{"compound": "Y5Si3 (0001)/hexagonal CdS (0001)A interface", "method": "r²SCAN+rVV10", "remark": "this method failed a lab check: work of separation", "interfacial work of separation [J/m²]": 2.37}
{"compound": "Mg (10-11)/Ru2B3 (10-10) interface", "method": "r²SCAN+rVV10", "interfacial work of separation [J/m²]": 2.97, "shortest interatomic distance across the interface [Å]": 2.34, "work function difference (Mg minus Ru2B3) [eV]": -1.24}
{"compound": "BaNbO3 (100)/hexagonal CdS (10-10) interface", "method": "r²SCAN+rVV10", "remark": "this method failed a lab check: work of separation", "interfacial work of separation [J/m²]": 0.932}
{"compound": "C2/m Y2Si2O7(110) on P63/mmc InSe(0001)", "method": "r²SCAN+rVV10", "interfacial work of separation [J/m²]": 0.370, "shortest interatomic distance across the interface [Å]": 2.98, "interface dipole (ID) [eV]": 0.232}
{"compound": "Zr2Si (001)/cubic GeTe (100) interface", "method": "r²SCAN+rVV10", "remark": "this method failed a lab check: work of separation", "interfacial work of separation [J/m²]": 2.75}
{"compound": "Al (111)/Nb2AlC (0001) interface", "method": "r²SCAN+rVV10", "interfacial work of separation [J/m²]": 4.04, "shortest interatomic distance across the interface [Å]": 2.64, "work function difference (Al minus Nb2AlC) [eV]": -0.764}
{"compound": "PdSb2 (110)/UN2 (110) interface", "method": "r²SCAN+rVV10", "remark": "this method failed a lab check: work of separation", "interfacial work of separation [J/m²]": 1.52}
{"compound": "AgInO2 (01-12)/Si (111) interface, fit 2", "method": "r²SCAN+rVV10", "interfacial work of separation [J/m²]": 2.24, "shortest interatomic distance across the interface [Å]": 1.67, "interface dipole (ID) [eV]": -0.392}
{"compound": "TaS2 (0001)/BaPdS2 (010) interface", "method": "r²SCAN+rVV10", "remark": "this method failed a lab check: work of separation", "interfacial work of separation [J/m²]": 0.679}
{"compound": "hexagonal MoS2 (0001)/cubic GeTe (111) interface", "method": "r²SCAN+rVV10", "interfacial work of separation [J/m²]": 0.325, "shortest interatomic distance across the interface [Å]": 3.01, "interface dipole (ID) [eV]": 0.162}
{"compound": "NaTmS2 (10-14)/CaF2 (110) interface, fit 2", "method": "r²SCAN+rVV10", "interfacial work of separation [J/m²]": 0.979, "shortest interatomic distance across the interface [Å]": 2.23, "interface dipole (ID) [eV]": 1.77}
{"compound": "SrSi6N8 (010)/monoclinic HfZrO4 (001) [ferroelectric hafnia (100)] interface", "method": "r²SCAN+rVV10", "interfacial work of separation [J/m²]": 2.47, "shortest interatomic distance across the interface [Å]": 1.66, "interface dipole (ID) [eV]": 1.22}